Computed values

PBEsol on r2SCAN+rVV10 geometries run on freestanding (112)-oriented tetragonal HfO2 (P42/nmc) thin film with a thickness of 8 cation layers, indexed on a 3.6 × 3.6 × 5.2 Å cell, in-plane lattice relaxed, with areas as cut, bare (remark: not checked against measurements; the film left that phase as it relaxed, and what it became depends on the search) finished: surface excess energy per unit area relative to the parent crystal, averaged over both sides = 1.170 J/m², ΔE vs. bulk monoclinic (P21/c) = 466.7 meV per cation, absolute vacuum-level difference between the two surfaces = 0.01 eV
rev-vdW-DF2 on r2SCAN+rVV10 geometries run on ZrO2 glass, one H2O molecule, at one cell's lowest site, centred 2.1 Å from the nearest atom of the undisturbed glass, closest contact H to O 1.40 Å (remark: not checked against measurements; a learned potential made the glass; for the intact gas, which may also react with the glass) finished: E(host + dissolved gas) − E(host) − E(free gas) = -0.70 eV
r2SCAN+rVV10 run on zinc blende Al0.67Sc0.33N with Mg on 18.8% of the cation sites and compensating vacancies on 6.25% of the N sites, stress-free, one quasi-random Al23Sc16Mg9N45 cell finished: effective coordination number of N = 3.7, average bond distance of N to its bonded neighbors = 1.963 Å
HISS run on stack of nitrided SiO2 on 4H-SiC(11-20), interface 2 (remark: one small model of the interface; the same calculation in HSE06 missed its lab check) finished: valence band offset (VBM of 4H-SiC less that of amorphous SiO2) = 2.97 eV, conduction band offset (CBM of amorphous SiO2 less that of 4H-SiC) = 1.90 eV
optB88-vdW//rev-vdW-DF2 run on Ir(EtCp)(cod) adsorbed on Al/Ir-terminated IrAl(110), cod: 1,5-cyclooctadiene (remark: the same calculation in rev-vdW-DF2 missed its lab check) finished: binding energy to the surface (negative if bound) = -1.14 eV, formation energy relative to Ir(s), CH4(g) and H2(g) = 14.24 eV
r²SCAN run on TiSi2 (space group Fddd), W(Si) finished: partial charge on tungsten from Bader analysis = -0.28 e, W site moment, m(W) = 0.0 Bohr magnetons, trace of the relaxation volume tensor = 5.6 Å3, nearest W–Ti separation = 2.58 Å, nearest W–Si separation = 2.61 Å
HSE06 ΔSCF on r2SCAN geometries run on zinc-blende BN, B(N), charge -2, atom: N with 4 B at 1.52 to 1.60 Å, 2.6 Å from the defect (remark: such values missed their lab check) finished: E_B(N 1s) − E_B(N 1s, perfect crystal) = -1.65 eV
harmonic transition-state theory on rev-vdW-DF2 run on the reaction CH3C(C)CH* → CH3C(C)C* + H* on Ru(10-15) (remark: this method missed its lab check on barriers) finished: log10 k_f(200 °C) in s⁻¹ = 1.4, log10 k_f(300 °C) in s⁻¹ = 3.5, log10 k_f(400 °C) in s⁻¹ = 5.0, common logarithm of the rate constant of the back reaction in s⁻¹ per site, at 300 °C and unit coverages = 5.1
rev-vdW-DF2 run on CCCCC* → CCCC* + C* on Si-terminated PtSi(011) (b < a < c setting) (remark: not checked against measurements) finished: reaction energy for separately adsorbed reactants and products = 0.98 eV
HSE06 ΔSCF on r2SCAN geometries run on 4H-SiC (space group P6_3mc), C(i)-C(i) pair, 4H polytype, charge +2, on the C site with 4 Si at 1.88 to 1.90 Å and the C site with 4 Si at 1.89 Å, atom: C with 2 C at 1.29 to 1.41 Å and 2 Si at 1.89 to 1.98 Å, part of the defect (remark: such values missed their lab check) finished: ΔE_B(C 1s) relative to the perfect-crystal C site average = 2.72 eV
DD-PBE0 run on interstitial F in non-crystalline In-Zn oxide of metal ratio In:Zn = 5:1, at a site where it rests at charge -1 as a fluoride ion, with F bonded to In at 2.19 Å, In at 2.25 Å, In at 2.34 Å, Fermi level at the conduction band minimum, against ½F2 (remark: a learned potential made the glass; not checked against measurements; one site in one model) finished: defect formation energy, q = -1 = -2.89 eV
r2SCAN+rVV10 run on amorphous SiO2 with 4.1 OH per nm², carrying the product of O-H* + Mo(cht)(CO)3 → O-Mo(CO)3(cht·H)*, reaction Mo(CO)3(cht·H)* + H2 → Mo(CO)2(cht·H)(H2)* + CO, 1.45 nm² cell (remark: not checked against measurements; one patch of a glass that a learned potential made; the slab has a lower form) finished: ΔE_r for non-interacting reactants going to non-interacting products = 1.07 eV